{"formula": "Mo on the Al site at the (101)[010] symmetric tilt grain boundary in θ-CuAl2", "case": "area per solute atom of 0.92 nm²", "xc": "GGA-PBEsol", "remark": "not checked against measurements; a lower structure of the clean boundary exists", "solute segregation energy to the energetically preferred site from a substitutional site in bulk CuAl2 (negative if bound) [eV]": -0.22}